DFT results

crystal	space group	system	method	remark	electron effective mass [m0]
AgAsF<sub>4</sub>	Pmn2<sub>1</sub>	in the unit cell of AgSbF<sub>4</sub>	DFT-r2SCAN	-	0.72
KTaI<sub>6</sub> (potassium tantalum iodide)	C2/m	-	rev-vdW-DF2	-	0.71
Zn2Pb2GeO8	C2/m	on the lattice of Zn2Sn2GeO8	mBJ	-	0.37
NaNbS<sub>2</sub> (sodium niobium sulfide)	P-6m2	ε<sub>biax</sub> = -3% in the (0001) plane	DFT-r2SCAN	-	0.49
Cd<sub>4</sub>BeS<sub>5</sub> (cadmium beryllium sulfide)	R3m	-	DFT-PBEsol	-	0.15
ordered RbMg<sub>0.5</sub>Cd<sub>0.5</sub>F<sub>3</sub>	Fm-3m	ε<sub>biax</sub> = +2% in the (001) plane	DFT-HSE06	-	0.53
C<sub>16</sub>H<sub>8</sub>N<sub>2</sub>	P-1	at 3 GPa	SCC-DFTB+LJ (tight binding)	doubtful	5.85
TaCoSi (tantalum cobalt silicide)	F-43m	-	DFT-r2SCAN	-	1.49
wurtzite-kesterite Ag<sub>2</sub>ZnSiS<sub>4</sub>	-	at 6 GPa	GLLB-SC	-	0.24
Sr<sub>2</sub>Al<sub>2</sub>Te<sub>5</sub> (strontium aluminum telluride)	P-3m1	-	r2SCAN+D3(BJ)	-	0.17
C<sub>2</sub>H<sub>4</sub>P<sub>4</sub>	Cc	-	MGGAC	doubtful	1.73
SrAsH	R3m	-0.75% biaxial strain in the (0001) plane	r2SCAN+rVV10	-	0.36